Calculated properties

When Li2HgHF6 (C2/m, No. 12) is calculated with r2SCAN, the cell length a is 5.582 Å, the cell length b is 8.557 Å and the unit-cell edge length c is 4.503 Å.
When Ga6N3P2As (C222, No. 21) is calculated with r2SCAN, the cell length a is 5.031 Å, the cell length b is 14.83 Å and the unit-cell edge length c is 5.012 Å.
We ran PBEsol on an Au-on-Fe substitution in Cu3FeS4 (I-42m, No. 121) (substitution level 1/4) and found that its cell length a is 5.158 Å, its unit-cell edge length c is 10.24 Å, its average distance from the impurity site to the 4 nearest atoms is 2.371 Å and its volume change per atom is 1.640 %.
We ran r2SCAN on a Bi-on-Se substitution in Cd3Se2Te (Imm2, No. 44) (substitution level 1/10) and found that its cell length a is 4.484 Å, its cell length b is 13.25 Å, its unit-cell edge length c is 6.344 Å, its average distance from the impurity site to the 4 nearest atoms is 2.842 Å and its volume change per atom is 1.780 %.